Calculated properties

Within DFT-PBE, wurtzite BN ((0001) in-plane biaxial strain of -0.75%) is found to have a min. optical phonon freq. at Γ (imag. as negative) of 473.3 1/cm. Within DFT-PBEsol, orthorhombic Sc$_{3}$AlN$_{4}$ (Pmmm) ((100) in-plane biaxial strain of +1.5%) (remark: doubtful: two programs disagree under PBEsol) is found to have a min. optical phonon freq. at Γ (imag. as negative) of -73.22 1/cm. Within PET-OMat-S (machine-learned potential), Rb2PdTe2 (Immm) (+1.5% biaxial strain in the (001) plane) is found to have a min. optical phonon freq. at Γ (imag. as negative) of 42.35 1/cm. Within DFT (r2SCAN), fluorite-type NiSi$_{2}$ is found to have a min. optical phonon freq. at Γ (imag. as negative) of 318.3 1/cm. hexagonal SiSn (P6$_{3}$mc) (under uniaxial strain of -1% in the [1$\bar{1}$00] direction) was studied in DFT-PBE, where its min. optical phonon freq. at Γ (imag. as negative) equals 48.55 1/cm. trigonal Ga$_{8}$As$_{7}$P (P3m1) ((0001) in-plane biaxial strain of -0.8%) was studied in DFT-PBEsol, where its min. optical phonon freq. at Γ (imag. as negative) equals 30.28 1/cm. orthorhombic Ga$_{4}$P$_{3}$As (Amm2) (under 1.5 GPa pressure) was studied in DFT (r2SCAN), where its min. optical phonon freq. at Γ (imag. as negative) equals 71.33 1/cm, its mean electronic dielectric constant ε$_{∞}$ equals 9.703 and its isotropically averaged refractive index n(λ → ∞) equals 3.115. Within DFT-PBE, ScAlP2 (P3m1) is found to have a min. optical phonon freq. at Γ (imag. as negative) of 73.83 1/cm, a mean electronic dielectric constant ε$_{∞}$ of 8.794 and an isotropically averaged refractive index n(λ → ∞) of 2.966. rhombohedral Mg$_{2}$SSe (R$\bar{3}$m) ((11$\bar{2}$0) in-plane biaxial strain of +1.2%) was studied in DFT-PBEsol, where its min. optical phonon freq. at Γ (imag. as negative) equals 125.6 1/cm. Within PET-MAD-S 1.6 (machine-learned potential), trigonal Cu$_{3}$S$_{2}$Se (P3m1) is found to have a min. optical phonon freq. at Γ (imag. as negative) of 33.73 1/cm. Within SevenNet-0+D3(BJ) (machine-learned potential), rock-salt GaN (Fm$\bar{3}$m) (-4.5% biaxial strain parallel to (001), zero out-of-plane strain) is found to have a min. optical phonon freq. at Γ (imag. as negative) of 140.8 1/cm. Within PET-OMAD-S (machine-learned potential), Mg2Zn3Se2Te3 (R3m) is found to have a min. optical phonon freq. at Γ (imag. as negative) of 29.00 1/cm. monoclinic Si$_{6}$Ge$_{5}$Sn (Cm) was studied in GFN1-xTB (tight binding), where its min. optical phonon freq. at Γ (imag. as negative) equals 38.95 1/cm. ScFeO3 (P4mm) was studied in MACE-MPA-0 (machine-learned potential) (remark: not the ground state), where its min. optical phonon freq. at Γ (imag. as negative) equals -112.7 1/cm. Within DFT (r2SCAN), orthorhombic MgCdHg$_{3}$S$_{5}$ (Imm2) is found to have a min. optical phonon freq. at Γ (imag. as negative) of 20.99 1/cm. Within DFT-PBE, InBPSb (P3m1) is found to have a min. optical phonon freq. at Γ (imag. as negative) of 56.92 1/cm.